With transition-state theory on rev-vdW-DF2//r2SCAN+rVV10 (no better than guessing on published processes), we obtain for the initial uptake of MoCl5 after the inhibitor trimethoxy(propyl)silane (100 Pa; a layer with a one-molecule gap in each cell wherever it stays) on Si(100)-(2×1) with H-Si-Si-H dimers versus OH-terminated amorphous SiO2 (4.1 groups/nm²) (partial pressure of the precursor: 10 Pa) (remark: this method missed its lab check on sticking probabilities; first steps on ideal surfaces, not a film's selectivity; one patch of a glass that a learned potential made; the slab has a lower form; this approach missed its lab check on selectivity; uptake on SiO2 may be too low) a log10 of the uptake rate on H-terminated Si over that on SiO2 (250 °C) of -2.9, a log10 of the uptake rate on H-terminated Si over that on SiO2 (400 °C) of -2.1 and a log10 of the uptake rate on H-terminated Si over that on SiO2 (550 °C) of -1.6.